Computed values

## LaAlGeO5 in C2/c
RS-DDH results
calculated band gap: 6.33 eV

## cubic TiVMoCo in F-43m, #216, (110) facet, t_film = 8.4 Å
HSE06 hybrid DFT results
calculated band gap: 0.00 eV

## monoclinic ScSbS3 in P21/m, #11
GLLB-SC results
calculated band gap: 1.48 eV

## rhombohedral Al5InPAs5 in R3, #146
HSE06 hybrid DFT results
calculated band gap: 2.31 eV

## orthorhombic Y7Pt2Se2 in Imm2, #44
HSE12 results
calculated band gap: 0.00 eV

## orthorhombic ordered Mg0.75Hg0.25Te0.5Se0.5 in Cmm2, #35
HSE06 hybrid DFT results
calculated band gap: 1.87 eV

## Zr3RhGa5 in P-62m, (10-10) surface, 11.4 Å film
HISS results
calculated band gap: 0.00 eV

## rhombohedral Fe3Ga2 in R-3m, #166, (10-11) facet, t_film = 10.1 Å
HSE12 results
calculated band gap: 0.00 eV

## cubic SrAuP in P213, #198
HISS results
calculated band gap: 1.33 eV

## PtNi2Cu5 in I4/mmm, (100) surface, 9.0 Å film
HISS results
calculated band gap: 0.00 eV

## CuAgAl2O4 in P2/m
r2SCAN meta-GGA results
calculated band gap: 1.84 eV

## cubic TiRuRhZn in F-43m, #216, (110) facet, t_film = 8.5 Å
HSE06 hybrid DFT results
calculated band gap: 0.00 eV

## RaFAt in P4/nmm, (100) surface, 9.6 Å film
HISS results
calculated band gap: 3.91 eV

## orthorhombic BaMo2F8 in Immm, #71, (010) facet, t_film = 8.3 Å
HSEsol results
remark: not the ground state
calculated band gap: 3.35 eV

## monoclinic ordered Zr0.5Ti0.5SeTe in Pm, #6, ultrathin sheet, 2-layer
vdW-DF2 results
calculated band gap: 0.00 eV

## Rb2LiAs in Cmcm, (010) surface, 20.5 Å film
HSE06 hybrid DFT results
remark: doubtful: the run may have ended in a false, metastable or unconverged electronic or spin state
calculated band gap: 0.72 eV